Relaxed structures from a DFT study of the reaction O-GaEt2* + H2 → O-GaHEt* + C2H6 (co-reactant's ligand exchange; following O-H* + GaEt3 → O-GaEt2* + C2H6; the grafted Ga is bonded to one O and one OH of the surface) on α-cristobalite SiO2(101) with 4.9 single silanols per nm²

They can include metastable forms, forms that only their symmetry keeps from distorting, and reference structures, such as a clean host or a free molecule. Many lattices were held, and may come from another functional. Learned potentials proposed many of the starting structures, and made any amorphous part.

A slab (2 C, 1 Ga, 21 H, 64 O and 32 Si atoms), relaxed in r2SCAN+rVV10 with the first 40 atoms held:
120
Lattice="12.8567 0 0 -2.0524 12.6918 0 0 0 25" pbc="T T F"
H 7.08 2.814 6
H 3.353 5.987 6
H -0.375 9.16 6
H 8.755 12.333 6
H 1.73 0.184 6.474
H 10.859 3.357 6.474
H 7.132 6.53 6.474
H 3.405 9.703 6.474
O 5.86 1.102 7.332
O 2.133 4.275 7.332
O 11.262 7.448 7.332
O 7.535 10.621 7.332
Si 6.589 2.542 7.355
Si 2.862 5.715 7.355
Si -0.866 8.888 7.355
Si 8.264 12.061 7.355
Si 2.254 0.295 7.843
O 9.267 0.518 7.774
Si 11.383 3.467 7.843
O 5.539 3.691 7.774
Si 7.656 6.64 7.843
O 1.812 6.864 7.774
Si 3.929 9.813 7.843
O 10.941 10.037 7.774
O 0 2.816 7.898
O 9.129 5.989 7.898
O 5.402 9.162 7.898
O 1.675 12.335 7.898
Si 5.232 0.017 8.345
O 2.383 1.84 8.29
Si 1.505 3.19 8.345
O 11.512 5.013 8.29
Si 10.634 6.363 8.345
O 7.785 8.186 8.29
Si 6.907 9.536 8.345
O 4.058 11.358 8.29
O 7.806 2.577 8.414
O 4.078 5.75 8.414
O 0.351 8.923 8.414
O 9.481 12.096 8.414
Si 9.104 1.718 8.855
O 10.408 2.673 8.867
Si 5.377 4.893 8.858
O 6.682 5.847 8.866
Si 1.651 8.068 8.859
O 2.958 9.018 8.864
Si 10.78 11.238 8.855
O -0.775 12.195 8.864
O 5.263 0.659 9.821
O 1.518 3.83 9.824
O 10.644 6.996 9.828
O 6.948 10.18 9.819
O 8.901 1.15 10.359
O 5.176 4.345 10.368
O 1.452 7.532 10.371
O 10.579 10.669 10.354
Si 4.544 0.405 11.239
O 0.017 2.189 11.23
O 9.165 5.341 11.245
O 5.462 8.499 11.196
Si 6.246 9.917 11.237
O 1.696 11.692 11.194
Si 0.825 3.596 11.257
Si 9.956 6.758 11.263
O 3.549 1.64 11.54
O 5.211 11.124 11.533
O -0.175 4.823 11.577
O 8.94 7.974 11.583
Si 9.348 1.356 11.904
Si 5.608 4.546 11.919
Si 1.89 7.765 11.918
Si 11.04 10.887 11.895
O 10.822 0.769 12.172
O 7.085 3.956 12.186
O 3.367 7.16 12.171
O -0.349 10.291 12.158
O 9.433 2.918 12.299
O 5.707 6.109 12.325
O 2.003 9.321 12.323
O -1.718 12.459 12.263
O 5.71 0.415 12.375
Si 12.373 1.151 12.381
O 1.977 3.598 12.393
Si 8.637 4.32 12.4
O 11.107 6.782 12.399
Si 4.918 7.515 12.377
O 7.381 9.954 12.388
Si 1.192 10.727 12.422
Si 3.295 2.717 12.725
Si -0.415 5.929 12.741
Si 8.711 9.093 12.737
Si 4.975 12.236 12.679
O 8.296 0.528 12.831
O 4.555 3.73 12.842
O 0.838 6.946 12.84
O 9.972 10.099 12.829
O -0.234 1.852 13.834
O 5.185 8.295 13.794
O 1.473 11.521 13.784
O 8.891 5.023 13.85
H 3.202 0.972 14.118
O 2.95 1.911 14.098
O -0.758 5.176 14.145
H 6.086 8.213 14.145
O 8.352 8.36 14.148
H 4.923 10.451 14.057
O 4.639 11.385 14.069
H 0.678 1.802 14.16
H 9.803 4.986 14.174
H -0.411 4.284 14.269
H 8.708 7.474 14.293
H 5.655 1.639 14.766
Ga 2.726 11.281 15.164
H 2.887 9.774 15.477
H 6.923 0.875 15.725
C 5.904 1.268 15.764
C 4.91 0.211 16.253
H 3.906 0.644 16.334
H 5.915 2.137 16.43
H 3.125 12.581 17.266

A slab (2 C, 1 Ga, 21 H, 64 O and 32 Si atoms), relaxed in r2SCAN+rVV10 with the first 40 atoms held:
120
Lattice="12.8567 0 0 -2.0524 12.6918 0 0 0 25" pbc="T T F"
H 7.08 2.814 6
H 3.353 5.987 6
H -0.375 9.16 6
H 8.755 12.333 6
H 1.73 0.184 6.474
H 10.859 3.357 6.474
H 7.132 6.53 6.474
H 3.405 9.703 6.474
O 5.86 1.102 7.332
O 2.133 4.275 7.332
O 11.262 7.448 7.332
O 7.535 10.621 7.332
Si 6.589 2.542 7.355
Si 2.862 5.715 7.355
Si -0.866 8.888 7.355
Si 8.264 12.061 7.355
Si 2.254 0.294 7.843
O 9.266 0.518 7.774
Si 11.383 3.467 7.843
O 5.539 3.691 7.774
Si 7.656 6.64 7.843
O 1.812 6.864 7.774
Si 3.929 9.813 7.843
O 10.942 10.037 7.774
O 0 2.816 7.898
O 9.129 5.989 7.898
O 5.402 9.162 7.898
O 1.675 12.335 7.898
Si 5.232 0.017 8.345
O 2.383 1.84 8.29
Si 1.505 3.19 8.345
O 11.512 5.013 8.29
Si 10.634 6.363 8.345
O 7.785 8.186 8.29
Si 6.907 9.536 8.345
O 4.058 11.358 8.29
O 7.806 2.577 8.414
O 4.078 5.75 8.414
O 0.351 8.923 8.414
O 9.48 12.096 8.414
Si 9.106 1.718 8.855
O 10.408 2.674 8.868
Si 5.379 4.895 8.853
O 6.682 5.849 8.866
Si 1.651 8.065 8.854
O 2.955 9.02 8.865
Si 10.78 11.237 8.855
O -0.776 12.195 8.866
O 5.232 0.662 9.826
O 1.521 3.827 9.827
O 10.653 7.004 9.824
O 6.942 10.19 9.817
O 1.465 7.481 10.349
O 10.575 10.656 10.347
O 8.914 1.146 10.359
O 5.193 4.339 10.36
O 0.043 2.18 11.248
O 9.194 5.34 11.239
O 5.453 8.522 11.194
Si 6.251 9.93 11.241
O 1.697 11.714 11.241
Si 4.538 0.429 11.265
Si 0.836 3.594 11.264
Si 9.973 6.762 11.261
O 3.561 1.665 11.617
O -0.175 4.815 11.583
O 8.947 7.968 11.586
O 5.223 11.137 11.562
Si 9.381 1.355 11.898
Si 5.653 4.562 11.898
Si 1.918 7.729 11.887
Si 11.06 10.863 11.883
O -0.335 10.242 12.121
O 10.849 0.753 12.166
O 7.12 3.952 12.167
O 3.392 7.121 12.162
O 2.044 9.293 12.233
O -1.688 12.433 12.247
O 9.475 2.918 12.285
O 5.772 6.131 12.278
O 5.727 0.446 12.379
Si 12.404 1.124 12.385
O 1.985 3.62 12.403
Si 8.672 4.314 12.39
O 11.126 6.791 12.397
Si 4.938 7.508 12.36
O 7.392 9.953 12.387
Si 1.205 10.675 12.413
Si -0.4 5.933 12.738
Si 8.722 9.091 12.735
Si 4.99 12.27 12.684
O 8.321 0.547 12.835
Si 3.323 2.787 12.768
O 4.59 3.792 12.839
O 0.864 6.936 12.83
O 9.988 10.088 12.827
O -0.205 1.795 13.849
O 8.921 5.009 13.844
O 5.194 8.26 13.795
O 1.455 11.34 13.829
H 6.102 8.194 14.132
O 8.356 8.365 14.149
H 4.936 10.545 14.147
O 4.627 11.466 14.099
H 0.701 1.735 14.186
O 2.981 2.117 14.204
H 9.834 4.973 14.168
O -0.748 5.203 14.153
H -0.338 4.347 14.328
H 8.737 7.494 14.314
H 3.614 1.497 14.6
H 2.795 8.445 14.865
Ga 2.709 11.596 15.156
H 4.822 0.44 15.441
H 1.232 8.904 15.529
C 2.288 8.769 15.777
C 2.907 10.051 16.335
H 2.357 7.946 16.495
H 3.972 9.91 16.556
H 2.44 10.323 17.289

A slab (2 C, 1 Ga, 21 H, 64 O and 32 Si atoms), relaxed in r2SCAN+rVV10 with the first 40 atoms held:
120
Lattice="12.8567 0 0 -2.0524 12.6918 0 0 0 25" pbc="T T F"
H 7.08 2.814 6
H 3.353 5.987 6
H -0.375 9.16 6
H 8.755 12.333 6
H 1.73 0.184 6.474
H 10.859 3.357 6.474
H 7.132 6.53 6.474
H 3.405 9.703 6.474
O 5.86 1.102 7.332
O 2.133 4.275 7.332
O 11.262 7.448 7.332
O 7.535 10.621 7.332
Si 6.589 2.542 7.355
Si 2.862 5.715 7.355
Si -0.866 8.888 7.355
Si 8.264 12.061 7.355
Si 2.254 0.295 7.843
O 9.267 0.518 7.774
Si 11.383 3.467 7.843
O 5.539 3.691 7.774
Si 7.656 6.64 7.843
O 1.812 6.864 7.774
Si 3.929 9.813 7.843
O 10.941 10.037 7.774
O 0 2.816 7.898
O 9.129 5.989 7.898
O 5.402 9.162 7.898
O 1.675 12.335 7.898
Si 5.232 0.017 8.345
O 2.383 1.84 8.29
Si 1.505 3.19 8.345
O 11.512 5.013 8.29
Si 10.634 6.363 8.345
O 7.785 8.186 8.29
Si 6.907 9.536 8.345
O 4.058 11.358 8.29
O 7.806 2.577 8.414
O 4.078 5.75 8.414
O 0.351 8.923 8.414
O 9.481 12.096 8.414
Si 9.106 1.719 8.855
O 10.408 2.675 8.867
Si 5.379 4.895 8.853
O 6.682 5.849 8.865
Si 1.651 8.065 8.854
O 2.955 9.02 8.864
Si 10.78 11.237 8.855
O -0.776 12.195 8.865
O 5.231 0.663 9.825
O 1.519 3.826 9.827
O 10.653 7.004 9.824
O 6.942 10.19 9.816
O 1.464 7.482 10.349
O 10.576 10.654 10.347
O 8.913 1.146 10.359
O 5.191 4.342 10.36
O 0.043 2.177 11.25
O 9.2 5.333 11.237
O 5.46 8.515 11.193
Si 6.253 9.927 11.241
O 1.696 11.711 11.234
Si 4.537 0.427 11.264
Si 0.835 3.592 11.266
Si 9.974 6.759 11.261
O 3.56 1.661 11.619
O -0.176 4.811 11.586
O 8.945 7.961 11.587
O 5.22 11.129 11.562
Si 9.379 1.351 11.9
Si 5.652 4.562 11.899
Si 1.919 7.729 11.886
Si 11.06 10.858 11.883
O -0.334 10.241 12.122
O 10.848 0.751 12.166
O 7.12 3.951 12.161
O 3.394 7.122 12.157
O 2.044 9.294 12.234
O -1.691 12.429 12.247
O 9.472 2.913 12.291
O 5.771 6.128 12.286
O 5.726 0.441 12.377
Si 12.403 1.121 12.386
O 1.986 3.619 12.403
Si 8.672 4.312 12.389
O 11.128 6.791 12.395
Si 4.94 7.508 12.362
O 7.396 9.953 12.385
Si 1.206 10.676 12.411
Si -0.399 5.933 12.738
Si 8.722 9.086 12.735
Si 4.987 12.263 12.684
O 8.32 0.538 12.834
Si 3.323 2.784 12.769
O 4.591 3.787 12.839
O 0.867 6.934 12.829
O 9.991 10.08 12.827
O 8.917 5.011 13.842
O 5.193 8.267 13.794
O 1.457 11.35 13.823
O -0.205 1.79 13.851
H 6.1 8.199 14.132
O 8.352 8.361 14.148
H 4.917 10.531 14.138
O 4.621 11.457 14.098
H 0.702 1.73 14.186
O 2.978 2.115 14.205
H 9.829 4.975 14.168
O -0.749 5.209 14.156
H -0.329 4.361 14.342
H 8.721 7.483 14.306
H 3.61 1.492 14.599
H 2.781 8.442 14.87
Ga 2.709 11.604 15.155
H 4.83 0.449 15.43
H 1.203 8.943 15.468
C 2.245 8.784 15.759
C 2.871 10.054 16.335
H 2.264 7.963 16.483
H 3.928 9.896 16.579
H 2.389 10.326 17.282
